Computed values

formula & space group & case & functional & remark & result & observed \\
\hline
hexagonal Nb4VN5 & P63/mmc, No. 194 & - & DFT (r2SCAN) & - & theoretical density 7.80 g/cm³; signed distance to the hull of all other phases (positive above) 28 meV per atom; cohesive energy Ec 6.75 eV atom⁻¹; electronic density of states at the Fermi level N(EF) 0.23 per eV per atom & - \\
Mn2CuIn & F-43m & - & DFT (r2SCAN) & - & theoretical density 7.72 g/cm³; signed distance to the hull of all other phases (positive above) 69 meV per atom; cohesive energy Ec 3.21 eV atom⁻¹; electronic density of states at the Fermi level N(EF) 0.47 per eV per atom & - \\
monoclinic CsBa3V7RuAs8 & C2, No. 5 & - & DFT (r2SCAN) & the magnetic order is undecided & net magnetization 0.00 μB/atom & - \\
rhombohedral AgGeSb2 & R-3m, No. 166 & - & r2SCAN+rVV10 & - & enthalpy of formation 0.20 eV atom⁻¹ & - \\
orthorhombic CsRuO2 & Cmcm, No. 63 & - & DFT (r2SCAN) & - & net magnetization 0.00 μB/atom & - \\
cubic germanium(IV) nitride & P-43m, No. 215 & (111) surface plane & DFT (r2SCAN) & may be polar & surface formation energy 1.80 J/m2 & - \\
orthorhombic Sr2Y2Se5 & Pnma, No. 62 & - & DFT (r2SCAN) & - & net magnetization 0.00 μB/atom & - \\
monoclinic silver niobium oxide & C2/m, No. 12 & - & DFT (r2SCAN) & - & theoretical density 5.80 g/cm³; signed distance to the hull of all other phases (positive above) -19 meV per atom; cohesive energy Ec 5.66 eV atom⁻¹ & AgNbO3 (perovskite type): density = 6.782 g/cm³ (X-ray cell volume) \\
tetragonal YMn4Al8 & I4/mmm, No. 139 & - & DFT (r2SCAN) & - & theoretical band-gap energy 0.00 eV & - \\
monoclinic CuPtS2 & P2/m, No. 10 & - & r2SCAN+rVV10 & - & average volume per atom 17.9 Å^3/atom & - \\
orthorhombic Ge2TcO6 & Pnnm, No. 58 & - & hybrid DFT (HSE06) & - & theoretical band-gap energy 2.85 eV & - \\
trigonal LaTiRuO6 & P312, No. 149 & - & hybrid DFT (HSE06) & - & theoretical smallest valence-to-conduction band separation at the same k-point 2.86 eV & - \\
tetragonal Ag2MgSiS4 & I-42m, No. 121 & - & hybrid DFT (HSE06) & - & theoretical band-gap energy 2.63 eV & - \\
VAs & P63/mmc & (010) surface & r2SCAN+rVV10 & - & surface formation energy 1.57 J/m2 & - \\
orthorhombic Mn4Ir3Ge & Pmmm, No. 47 & (001) surface plane & DFT (r2SCAN) & - & surface formation energy 1.88 J/m2 & - \\
trigonal NbFe2C2 & P-3m1, No. 164 & - & DFT (r2SCAN) & - & largest site-resolved magnetic moment 1.98 Bohr magnetons; magnetization 0.00 T; magnitude of the spin polarisation P at the Fermi energy 0.00 %; energy of the lowest non-ferromagnetic order relative to the ferromagnetic state -43 meV per magnetic atom & - \\